{"compound": "wurtzite GaN doped with 8.33% Lu on the cation sites", "system": "(0001) film, biaxial strain ε = +3%, one quasi-random cation arrangement in a Ga₄₄Lu₄N₄₈ cell", "method": "DFT (LDA)", "remark": "not checked against measurements", "lattice constant a [Å]": 3.291, "lattice constant c [Å]": 5.068}
{"compound": "S–Nb pair (neutral atoms, isolated)", "system": "most stable electronic state found within the spin-unrestricted approach", "method": "scalar-relativistic r2SCAN", "expectation value of S² (0.2 Å apart)": 0.78, "expectation value of S² (0.25 Å apart)": 3.75, "expectation value of S² (0.3 Å apart)": 3.75, "expectation value of S² (0.35 Å apart)": 3.75, "expectation value of S² (0.4 Å apart)": 0.75, "expectation value of S² (0.45 Å apart)": 0.75}